First-principles data

Q: What does r2SCAN give for the 90° partial dislocation of Shockley type in ZnSe (space group F-43m) (b = 1/6⟨112⟩, line direction ⟨110⟩, slip plane (111), lowest-energy core found, periodic dislocation dipole, core separation 19 Å) (remark: not checked against measurements)?
A: The min. bond angle (Zn core) is 90 degrees, the largest bond angle in the Zn core is 123 degrees, the lowest Voronoi volume change per atom with respect to the bulk, Zn core is -4.1 % and the maximum Voronoi volumetric strain of an atom at the Zn core, relative to bulk is 13.9 %.

Task: estimate the transition-state theory on HSE06-D3(BJ)//r²SCAN+rVV10 result for the reaction CH3O3S* + H* → MeSO3H at a full inhibitor layer of methanesulfonic acid (bound by MeSO3H + OH* → CH3SO3* + H2O; 4.2 per nm²) on amorphous HfO2 with 6.7 OH per nm² (1.19 nm² cell) (remark: r2SCAN+rVV10 missed its lab check on layers' densities and losses; a higher saddle may lie on the way; one patch of a glass that a learned potential made).
Answer: Arrhenius activation energy Ea,f of the forward step, T = 250 °C 1.30 eV and log10 of the forward rate coefficient in s⁻¹ at 250 °C 1.5

Task: estimate the PBEsol result for Mo-site Ti at the symmetric tilt grain boundary with (112) boundary plane and [1-10] tilt axis in C11b MoSi2 (0.82 nm² per solute atom) (remark: not checked against measurements).
Answer: Rice-Wang ΔW_sep per solute, most favorable free-surface site on either side of the fracture (< 0 embrittling) 0.12 eV

Task: estimate the r²SCAN+rVV10//rev-vdW-DF2 result for *CF3C(O)CC(O)O → *CF3C(O)CCO + *O over Cu(111) (remark: not checked against measurements).
Answer: reaction energy E_rxn, non-interacting separate adsorbates 0.28 eV

Q: What does r²SCAN-D4//ωB97X-D3(BJ) give for the gas-phase dissociative electron attachment e⁻ + TaCl4Br → TaCl4⁻ + Br (remark: not checked against measurements; a ground state's spin is unsure)?
A: The 0 K thermochemical limit for the reaction is 1.41 eV.

Q: What does r2SCAN give for InAs (F-43m) with S on 3.12% of the As sites (5.6×10²⁰ cm⁻³) (periodic array of neutral dopants, at the undoped r2SCAN+rVV10 lattice, site symmetry -43m) (remark: not checked against measurements)?
A: The average bond length around S is 2.658 Å, the distance of S from the ideal lattice position is 0.00 Å and the avg. NN bond length of the replaced host atom (undoped) is 2.634 Å.

Task: estimate the LAK on r²SCAN geometries result for an In atom (bonded to 5 O; 3.83 Å from the defect) at interstitial H (charge -1; as a hydroxyl; nearest metals Ga at 2.4 Å, In at 2.6 Å, Ga at 2.9 Å, Ga at 3.0 Å and Ga at 3.1 Å) in amorphous In-Ga-O with In:Ga = 1:1 (remark: such values missed their lab check, which had only other elements; a learned potential made the glass; metals trap two of the electrons, and in HSE06 such forms are almost never as stable as charge +1; includes a lasting rearrangement of the glass).
Answer: indium-115 quadrupolar coupling C_Q -156 MHz

Task: estimate the B2GP-PLYP-D3(BJ)//ωB97X-D3(BJ) result for the polar dissociation of an isolated ZrBr4 molecule to ZrBr3⁺ and Br⁻ by electron impact (remark: not checked against measurements).
Answer: 0 K thermochemical limit for the reaction 8.68 eV

Task: estimate the RPBE on r²SCAN geometries result for Ru on Nb's site in amorphous Ni60Nb40 (mean over sites) (remark: not checked against measurements; a learned potential made the glass; only 2 sites gave a value).
Answer: substitution energy with bulk Ru and bulk Nb as reference states 0.14 eV

Q: What does transition-state theory with Eckart tunneling on ωB97M-V//ωB97X-D3(BJ) give for SiH2I2 + AlH3 → SiH3I + AlH2I (gas-phase ligand exchange) (remark: not checked against measurements; overstated, as the saddle lies below the reactants)?
A: The log10 of the per-collision reaction probability at 100 °C in the high-pressure limit is -5.2, the log10 of the per-collision reaction probability at 200 °C in the high-pressure limit is -5.0, the log10 of the per-collision reaction probability at 300 °C in the high-pressure limit is -4.9 and the log10 of the per-collision reaction probability at 400 °C in the high-pressure limit is -4.7.

Q: What does LAK give for an O vacancy in a stack of amorphous Al2O3 between TaN(001) electrodes (3.9 Å from the electrode's outer plane at interface 1, in the amorphous Al2O3, at a site bonded to 4 Al, 8.0×10¹³ per cm²) (remark: one site in one model; includes another atom's leaving its site; includes a wider rearrangement of the stack; not checked against measurements)?
A: The formation energy at the metal gate Fermi level, chemical potential from O2 molecules is 6.00 eV and the O transfer energy from this site to the nearer interface (negative = favourable) is 0.60 eV.

Q: What does RPBE//rev-vdW-DF2 give for the reaction CH3N(CH2)CH2CN(CH3)CH3* → CH3N(CH)CH2CN(CH3)CH3* + H* on Co(0001) (remark: not checked against measurements)?
A: The reaction energy E_rxn, non-interacting separate adsorbates is -0.11 eV.

Q: What does transition-state theory with Eckart tunneling on PW6B95-D3(BJ)//ωB97X-D3(BJ) give for the gas-phase reaction Hf(MeCp)2(CH3)2 + SiH3NHSiH3 → Hf(N(SiH3)2)(MeCp)2(CH3) + CH4 (second reactant: a molecular model of an imide bridge; surface modeled: silicon nitride) (remark: not checked against measurements)?
A: The common logarithm of the high-pressure limiting rate coefficient in cm³ molecule⁻¹ s⁻¹ at 100 °C is -23.5, the common logarithm of the high-pressure limiting rate coefficient in cm³ molecule⁻¹ s⁻¹ at 200 °C is -22.3, the common logarithm of the high-pressure limiting rate coefficient in cm³ molecule⁻¹ s⁻¹ at 300 °C is -21.5 and the common logarithm of the high-pressure limiting rate coefficient in cm³ molecule⁻¹ s⁻¹ at 400 °C is -20.8.

Task: estimate the PBE0-D3(BJ)//ωB97X-D3(BJ) result for the gas-phase dissociative electron attachment e⁻ + HNEt2 → CH3CHNHCH2CH3⁻ + H (parent molecule: diethylamine) (remark: not checked against measurements).
Answer: 0 K thermochemical limit for the reaction 4.18 eV

Task: estimate the LDA result for wurtzite Zn0.67Mg0.33O with Se on 8.33% of the anion sites (stress-free, one quasi-random Zn32Mg16O44Se4 cell, single domain) (remark: the same calculation in r2SCAN+rVV10 missed its lab check).
Answer: piezoelectric charge constant d33 14.1 pm/V, piezoelectric charge constant d31 -6.6 pm/V, piezoelectric charge constant d15 -11.9 pm/V and film piezoelectric modulus d33,f under substrate clamping, along c 7.20 pm/V

Q: What does r²SCAN ΔSCF on r²SCAN+rVV10 geometries give for a C atom (bonded to 3 C and Ir) of intact adsorbed (1,3-cyclohexadiene)(methylcyclopentadienyl)iridium on O-covered Ir(111) (0.25 ML, fcc sites, 2×2) (0.98 nm⁻² coverage) (remark: its lab check passed, but had no case like this)?
A: The C 1s core-level binding energy (CLBE, Fermi-level reference, aligned to one measured peak) is 285.31 eV.